Simulation summary

MgHgTe2 (space group R3m), (11-20) surface by r2SCAN+rVV10 => molecular adsorption energy of H2O with the functional used -1.17 eV
scheelite-type barium molybdate(VI), (001) face by r²SCAN => molecular adsorption energy of H2O with the functional used -0.71 eV